DFT results

| Formula | Symmetry | Method | Remark | ΔH_mix relative to CdZn5O6 (R3) and CdMg5O6 (R3) [meV atom⁻¹] |
|---|---|---|---|---|
| CdMgZn4O6 | R3 | PBE+D3 | doubtful: it includes the strain energy of another functional's geometry | 0.044 |